{"formula": "hexagonal ScFe3Mn3Sn6", "sg": "P6mm", "case": "(0001) in-plane biaxial strain of +0.75%", "xc": "SevenNet-0 (machine-learned potential)", "strain energy [meV per atom]": 1.030, "average in-plane stress (σxx + σyy)/2 (tensile > 0) [GPa]": 1.232}